| Crystal | Space group | Theory | V/N [Å^3/atom] |
|---|---|---|---|
| tetragonal GaPtLaMg2 | I4mm | PBEsol | 21.6 |